Calculations on PtTa$_{2}$S$_{6}$ (platinum tantalum sulfide) (No. 12) with rVV10 yield an average DOS within approximately ±0.2 eV of the Fermi level of 0.129 states/eV per atom, an arithmetic mean of the Voigt and Reuss shear moduli of 25.24 GPa, an isotropic Young's modulus in the Voigt–Reuss–Hill (VRH) scheme of 64.69 GPa and a ν (Hill average) of 0.281. Calculations on Hg substituting for Cu in Cs4Cu2SbBi (Amm2) (1 in 8) with r2SCAN meta-GGA (remark: doubtful) yield a substitution energy of 0.01 eV. With r2SCAN meta-GGA, we obtain for a neutral missing Ta atom in NaBa$_{3}$Ta$_{2}$O$_{9}$ (sodium barium tantalum oxide) (No. 164) (45-atom simulation cell) an average DOS within approximately ±0.4 eV of the Fermi level of 0.674 states/eV per atom. Calculations on SrNi2F6 (P-31m) with r2SCAN meta-GGA (remark: doubtful) yield a CBM effective mass of 6.41 m_e. Calculations on a neutral missing Ba atom in Ba-Mg-Sn compound BaMg$_{6}$Sn$_{2}$ (No. 123) (36-atom simulation cell, with respect to the elemental phases) with HSE06 hybrid DFT (remark: doubtful: it includes the strain energy of another functional's geometry) yield a defect formation energy of 3.32 eV. With HSEsol, we obtain for Mn incorporated on the Si sublattice (site 2 of 2) in α-strontium metasilicate (No. 15) (substituted fraction x = 1/6) a calculated largest energy gap near the Fermi level of 2.891 eV, a calculated E$_{LUMO}$ − E$_{HOMO}$ of 2.891 eV, a cell spin magnetic moment of 3 μB and a highest spin magnetic moment among all atomic sites of 2.465 μB. With DFT (PBEsol), we obtain for the Hf-Co-Al compound Hf$_{2}$Co$_{3}$Al (No. 194) an average volume per atom of 13.7 Å3/atom. With r2SCAN meta-GGA, we obtain for MgY2Te4 (C2/m) a hole eff. mass (directional harmonic avg.) of 0.400 m_e. With AM05, we obtain for neutral antisite Ag on the Sn sublattice (site 1 of 2) in Ag-Ga-Sn compound Ag$_{12}$GaSn$_{3}$ (No. 123) (32-atom simulation cell, with respect to the elemental phases) (remark: doubtful: it includes the strain energy of another functional's geometry) a defect formation energy of 0.30 eV. Calculations on a (11$\bar{2}$0) thin film of Ru-Cu compound RuCu (ca. 8 Å thick, outermost ruthenium exchanged for iridium) with DFT-LDA yield an average DOS within approximately ±0.2 eV of the Fermi level of 1.220 states/eV per atom. With PBE0-1/3, we obtain for FrHClBr (No. 6) a calculated largest energy gap near the Fermi level of 6.752 eV and a calculated E$_{LUMO}$ − E$_{HOMO}$ of 6.752 eV. Calculations on a (100)-oriented ordered GaAs$_{0.6}$Sb$_{0.4}$ surface (No. 119) (8.3 Å thin film) with DFT (PBEsol) yield a VBM depth below vacuum of 4.64 eV. With r2SCAN meta-GGA, we obtain for PdLa$_{4}$PSe$_{2}$ (No. 10) a calculated E$_{g}$ of 0.00 eV. With DFT (PBEsol), we obtain for the (010) surface of Ca-Mg-Ga compound Ca$_{3}$Mg$_{2}$Ga (No. 65) (16.1 Å thin film) an average DOS within approximately ±0.2 eV of the Fermi level of 0.704 states/eV per atom. Calculations on the (11-20) surface of Zr3NbAl2C2 (P3m1) (8.1 Å film) with PET-OMAD-S (machine-learned potential) yield a specific surface energy of 2.16 J/m2. With DFT-LDA, we obtain for a 2D sheet of InGeS$_{3}$ (No. 162) (number of layers: 2) a conduction band minimum below the vacuum level of 4.94 eV.